{"compound": "Ca7Cu16PdO32", "space_group": "P2", "method": "r2SCAN+U", "ΔH_f [eV atom⁻¹]": -1.35}
{"compound": "LiBiF6", "space_group": "P-1", "method": "HSE06+D3", "ΔH_f [eV atom⁻¹]": -2.19}